PbGeCSi [P3m1, trigonal]; PBEsol; formation energy 0.62 eV per atom
TiWO₅ [Pmn2₁, orthorhombic]; PBE; formation energy -2.45 eV per atom
CaZn₂Sb₂ [P3̄m1, trigonal]; PBE (remark: doubtful: it includes the strain energy of another functional's geometry); formation energy -0.40 eV per atom
ordered Na₀.₅Li₀.₅CuSe [P4mm, tetragonal]; optB88-vdW; formation energy -0.67 eV per atom